Calculated properties

We ran PBE+D3(BJ) on Pt2SSe3 (space group P3m1) and found that its density is 9.556 g/cm³, its mean distance to the nearest neighbour is 2.489 Å, its lattice constant a is 3.723 Å and its lattice constant c is 19.09 Å.
We ran DFT-PBE on LuAg2MnO4 (space group C2/m, #12) and found that its density is 7.479 g/cm³, its mean distance to the nearest neighbour is 2.050 Å, its lattice constant a is 12.59 Å, its lattice constant b is 3.306 Å, its lattice constant c is 5.479 Å and its β of the conventional cell is 97.26 °.
We ran DFT-PBE on Nb4TiCN4 (space group R3m, #160) and found that its density is 7.576 g/cm³, its mean distance to the nearest neighbour is 2.181 Å, its lattice constant a is 3.105 Å, its lattice constant c is 38.39 Å and its mean distance from the Ti site to its 6 nearest neighbours is 2.149 Å.
When Ag2SnHfO4 (space group Cm, #8) is calculated with rev-vdW-DF2, the density is 9.014 g/cm³, the mean distance to the nearest neighbour is 2.208 Å, the lattice constant a is 5.256 Å, the lattice constant b is 5.254 Å, the lattice constant c is 7.697 Å and the β of the conventional cell is 90.03 °.